Calculated properties

Compound, Space group, System, Functional, Remark, Result
Ni-substituting Cl at the [001] symmetric tilt Σ5 (210) grain boundary in CsCl-type NiAl, -, A = 0.73 nm² per solute, DFT-PBEsol, not checked against measurements, min E_seg vs. substitutional solute in bulk NiAl (E_seg < 0: segregation favored) -1.09 eV
scission of surface-bound SiH₃OH into surface-bound SiH₃ and OH on W(110), -, -, harmonic transition-state theory on rev-vdW-DF2, this method missed its lab check on barriers; it probably has a faster way to split, "log10(kf/s⁻¹) at 200 °C 6.7; log10(kf/s⁻¹) at 300 °C 7.7; log10(kf/s⁻¹) at 400 °C 8.4; base-10 logarithm of the per-site reverse rate constant in s⁻¹ at 300 °C and unit coverages 6.7; log10 γ at 300 °C, γ = reaction probability per gas-surface collision 0.0"
"Ru (0001), bare", -, "inhibitor layer of C6H6 (bound by C6H6 → C6H6*), 1.57 nm² periodic slab model", RPBE//r2SCAN+rVV10, r2SCAN+rVV10 missed its lab check on layers' densities and losses, "saturation coverage, until sites run out or further molecules gain over 1.2 eV less than the first 2.5 molecules per nm²"
N(CH₃)₂ transfer from adsorbed Al(N(CH₃)₂) to the Al-terminated Al₃Ta(110) surface leaving an adsorbed Al atom, -, -, optB88-vdW//rev-vdW-DF2, this method puts whole depositions too far uphill, reaction energy at infinite separation of the adsorbed species -0.36 eV
solid Ga(C10H18NO2)2Cl (C10H18NO2 has SMILES CCOCCCN=C(C)C=C(C)[O-]), -, "molecular crystal, space group P21/c, 4 formula units per primitive cell", rev-vdW-DF2, -, average Ga–Cl bond length 2.283 Å; average Ga–O bond length 1.914 Å; average Ga–N bond length 2.045 Å; intermolecular d_min(Cl···H) 2.71 Å; intermolecular d_min(C···H) 2.71 Å; smallest intermolecular H–H separation 2.16 Å
aqueous equilibrium [CeF5(H2O)2]⁻ + F⁻ ⇌ [CeF6]²⁻ + 2 H2O, -, -, PBE0-D3(BJ)/SMD//B3LYP-D4 with no outer waters, the same calculation in ωB97M-V/SMD missed its lab check; the method's mean absolute error on like measurements is 8.8 log units, log K for binding at 25 °C 16.4
tetragonal (P42/nmc) HfO₂ doped with 6.25 at.% Ti (cation basis), -, "film constrained in plane to the (111) net of the polar phase, biaxially strained by +2%, own lowest-energy orientation, alloy modeled by one Hf₃₀Ti₂O₆₄ SQS", DFT (LDA), "not checked against measurements; the tetragonal cell is distorted, and is tetragonal only on average", average high-frequency dielectric constant ε∞ 5.26
W(CO)6 adsorbed on a free sheet of graphene, -, "coverage 0.77 per nm², intact", r2SCAN+rVV10, -, net Bader charge of the adsorbate -0.02 e; work function shift upon adsorption 0.02 eV
a-SiO₂ with a surface OH coverage of 4.1 per nm², -, "reaction O-[C5H13O2Si]* + HfI4 → O-HfI3* + [C5H13O2Si]I at a full inhibitor layer of trimethoxy(propyl)silane (bound by Si(nPr)(OMe)3 + H* → SiC5H13O2* + CH4O; 2.8 per nm²), 1.45 nm² periodic slab model", ωB97M-V//r2SCAN+rVV10, not checked against measurements; one patch of a glass that a learned potential made; the separated products may be too high; the slab has a lower form, "overall reaction energy, separated reactants to separated products -0.13 eV"
isolated neutral S–Bi atom pair, -, "energies in the center-of-mass system, classical scattering by the repulsive branch of the lowest state identified", scalar-relativistic CCSD(T), not checked against measurements, σm at 100 eV 4.68 Å²; σm at 300 eV 2.84 Å²; σm at 1000 eV 1.51 Å²
melt-quenched amorphous InGaZnO₄ (quench rate 3 K/ps), -, "O atom (of a hydroxyl; neighbours Zn at 1.97 Å (which has 4 O), Zn at 2.05 Å (4 O), In at 2.23 Å (6 O); H at 0.988 Å; 0.99 Å from the defect) at interstitial H (charge +1; as a hydroxyl; nearest metals In at 2.3 Å, Zn at 2.4 Å, Zn at 2.4 Å, Ga at 2.7 Å and In at 2.8 Å)", r2SCAN ΔSCF, "a learned potential made the glass; includes a lasting rearrangement of the glass; without the cell's charged background, about 0.2 eV higher per unit of positive charge", O 1s core-level binding energy shift relative to the O average in the defect-free film 1.22 eV
"F-substituted, OH-terminated amorphous Al₂O₃ (rearranged, 3.6 OH nm⁻² replaced)", -, in-plane supercell area: 1.11 nm2, HSE06//r2SCAN+rVV10, "a rebuilt layer, which a real surface needn't reach; one patch of a glass that a learned potential made", "shift of the vacuum level from the unmodified surface, relative to the potential deep in the slab 1.26 eV"
zincblende Ge₀.₅Si₀.₅, F4̄3m, Au_Si defect, DD-RSH-CAM, -, highest stable defect charge state 1 e; lowest thermodynamically stable charge state -1 e
wurtzite GaN, -, "(0001) film at -1% biaxial strain, single domain", DFT (LDA), not checked against measurements, "e33 piezoelectric coefficient 0.71 C m⁻²; e31 piezoelectric coefficient -0.56 C m⁻²; e15 piezoelectric coefficient -0.37 C m⁻²; e31,f piezoelectric coefficient of a substrate-clamped film -0.74 C m⁻²"
clean TiN(100) surface, -, "surface Ti atom (bonded to 5 N, and to O of the adsorbate; 0.1 Å above the adsorbate-free surface's top heavy atom) beside intact adsorbed benzaldehyde, adsorbate coverage of 0.86 per nm²", r2SCAN ΔSCF on r2SCAN+rVV10 geometries, "its lab check passed, but had no case like this; its calibration, in a metal, may not carry over", Ti 2p3/2 core-electron binding energy (CEBE) from EF on a scale anchored to one measured line 455.46 eV
NMe3 adsorbed on amorphous HfO2 with 6.7 OH per nm², -, "coverage 0.84 per nm², intact", rev-vdW-DF2//r2SCAN+rVV10, "not checked against measurements; one small patch, and a learned potential made the glass", "E_slab+ads − E_slab − E_ads,free -1.00 eV"
"TiO₂(101) (anatase, initially bare) after HBr adsorption to a surface coverage of 7.8 per square nanometer", -, "removal of one surface atom as H2O(g), in-plane supercell area: 1.16 nm2", rev-vdW-DF2//r2SCAN+rVV10, "not checked against measurements; a rebuilt layer, which a real surface needn't reach; an upper bound", "ΔE_rem (minimum over sites found, any ligands supplied by the surface) 0.67 eV"
RuAl, Pm3̄m, "strained along the (110) plane normal, no lateral cell relaxation", DFT-r2SCAN, "not checked against measurements; run without spin, though a magnetic state lies lower at the highest stress; approximate; only a few wavevectors were tested", "ideal strength (true stress, limited by phonon instability) 36.1 GPa; engineering strain at which the crystal first becomes unstable in tension 17.3 %"
RuSi, Pm-3m, off-center O on Ru's site, DFT-r2SCAN, -, "point-defect relaxation volume from a 216-site supercell calculation -0.6 Å³; distance from the point-defect atom to the closest silicon atom 1.76 Å; Δr(O), displacement of the defect atom from the site centre 1.12 Å; net atomic charge of the O defect atom from Bader analysis -1.60 e"
oxygen vacancy with 2 incorporated fluorine atoms near the interface of amorphous Al₂O₃ on amorphous InGaZn₄O₇, -, "within non-crystalline Al₂O₃, 0.2 Å from interface no. 1", DFT-r2SCAN, one site in one model; not checked against measurements, "Eb relative to 2 free F atoms (positive if bound), at fixed charge q = 0 9.90 eV"
reactant complex of the gas-phase abstraction Ru(C6H6)(chd) + Cl → Ru(cyclo[CH2CHCHCHCHCH])(C6H6) + HCl, -, "doublet; chd: 1,3-cyclohexadiene", ωB97X-D3(BJ), -, length of the C–H bond that is cleaved in the reaction 1.10 Å; carbon-hydrogen bond order from Mayer analysis for the bond that the reaction breaks 0.94; r_Cl–H (bond formed during the reaction) 3.32 Å; Cl–H Mayer BO (bond made in the reaction) 0.00
"slab model of the antipolar orthorhombic Pbca ZrO₂ (100) surface (free-standing, 6 cation layers)", -, "(a, b, c) = (10.1, 5.3, 5.1) Å for indexing, 2:1 F-for-O exchange on both faces, 1 O replaced per face per 27 Å² cell", r2SCAN+rVV10, not checked against measurements, "surface energy γ (mean of both faces, relative to the crystal and free HF and H2O at 0 K) 0.53 J m⁻²; ΔE vs. bulk m-phase (P21/c) and free HF and H₂O at 0 K 167.2 meV per cation; energy of the uncleaved crystal above the bulk monoclinic phase (space group P21/c) 21.0 meV per cation; E(products) − E(reactants) per O replaced by 2 F when the clean slab reacts with HF and liberates H₂O -2.661 eV; abs(E_vac(top face) − E_vac(bottom face)) 0.00 eV; change in ionization potential relative to the bare film (from the bulk VBM, averaged over both surfaces) 1.23 eV"
wurtzite AlN, P6₃mc, "Mo_Al defect, lowest-energy structure taken separately for each charge", DFT-HSE06, the spin is unsure; not checked against measurements, (+/0) donor level above the valence band 3.74 eV; rate of change with pressure of ET − EV for the (+1/0) level 1 meV/GPa; pressure coefficient of EC − ε(+1/0) 42 meV/GPa
amorphous porous organosilicate (SiCOH) with a 2:3 molar ratio of methyl groups to silicon (Si₂₇C₁₈O₄₅H₅₄ structural model), -, "one Ar atom, site of lowest insertion energy in one supercell, nearest atom of the unperturbed glass 2.85 Å from its center, tightest contact Ar–H 2.89 Å, thermal motion neglected", r2SCAN+rVV10, the glass is a bond-switching model, highest harmonic vibrational wavenumber of the guest in the rigid glass 60 cm⁻¹; harmonic vibrational frequency of the guest's 2nd highest mode with the glass atoms frozen 40 cm⁻¹
"thermal ALD of RhSi on Si-terminated MnP-type RhSi(011) (axes b < a < c) from [RhCl(CO)2]2, then Si2H6", -, "doses: 10 Pa for 2 s then 100 Pa for 10 s, with 5 s purges", a mean-field microkinetic model on rev-vdW-DF2 (worse than guessing on published processes), "this model missed its lab check; growth from the precursor alone may be false; the model has no sink for the precursor's carbon, so any that stays limits growth; some by-products' volatility is assumed; saturation is unsure, as dense layers rebuild the surface; unlimited, CVD-like growth from an endless supply of gas; the amount may depend on the film's assumed reach", net number of Rh atoms deposited per unit area per cycle at 400 °C 45 atoms/nm²; net number of Si atoms deposited per unit area per cycle at 400 °C 60 atoms/nm²
amorphous In2O3, -, "In atom (bonded to 6 O; 3.91 Å from the defect) at interstitial H (charge +1; as a hydroxyl; nearest metals In at 2.6 Å, In at 2.8 Å, In at 2.9 Å, In at 3.2 Å and In at 3.3 Å)", DFT-r2SCAN, "such values missed their lab check, which had only other elements; a learned potential made the glass", C_Q (e²qQ/h) of ¹¹⁵In -74 MHz; quadrupole asymmetry parameter η 0.77
molecular N₂ interstitial defect in amorphous InZnO (In/Zn = 1/5), -, "at a site beside a void where it rests at charge 0 as an N2 molecule, with N bonded to Zn at 2.26 Å, and N bonded to Zn at 2.44 Å, Fermi level at the conduction band minimum, against N2 gas", DFT-HSE06, a learned potential made the glass; not checked against measurements; without dispersion; one site in one model; includes a lasting rearrangement of the glass, "E_form, charge state 0 1.70 eV"
clean Ge(001)-2×1, -, "reaction Si3H8(g) → SiH(SiH3)2* + H* (dissociative adsorption) at the two atoms of one dimer (bare Ge and bare Ge), 2.56 nm² cell", r2SCAN+rVV10, -, d(Si–Ge) at the TS (bond formed) 2.80 Å; d(H–Ge) at the TS (bond formed) 1.72 Å; d(Si–H) at the TS (bond cleaved) 1.72 Å; lower bound on the size of the imaginary frequency along the reaction coordinate at the TS 154 cm⁻¹
(110)-oriented GaAs whose outermost Ga atoms each carry one OH and whose outermost As atoms each carry one H, -, "C atom (in C3H9Si; bonded to 3 H and Si; one of 3 alike) of the adsorbed product of the step O-H* + SiMe3(NMe2) → O-SiMe3* + HNMe2, adsorbate coverage of 0.74 per nm²", r2SCAN+rVV10, "the surface is metastable, as it has a lower form; the product may have lower forms", bonded C–H distance 1.09 Å; bonded C–Si distance 1.87 Å; height h above the top non-H atom of the adsorbate-free slab 2.0 Å
"ZnO:Mg (50 cat%), layered hexagonal structure with the layers fixed flat", -, "in-plane cell vectors of the wurtzite phase's (0001) plane scaled by +3% biaxial strain, one special quasi-random Zn₂₄Mg₂₄O₄₈ cell", r2SCAN+rVV10, not checked against measurements, cell parameter a 3.345 Å; cell length c 4.427 Å
zincblende AlAs, -, "Li_Al defect, charge -2, defect conc. 1E20 cm-3, w/o free-carrier scattering", HSE06 (partly with r2SCAN force constants) + T-matrix and Boltzmann transport, the same calculation in r2SCAN missed its lab check on dopants that give free carriers; the change in the bonds probably reaches beyond the atoms calculated, lattice thermal conductivity κL at 300 K in the mass-only approximation for defect scattering 86.5 W/mK
gas-phase dissociation HfCl3(OMe)⁻ → HfCl2(OMe)⁻ + Cl, -, -, ωB97M-V//ωB97X-D3(BJ), not checked against measurements, E_diss at 0 K 4.98 eV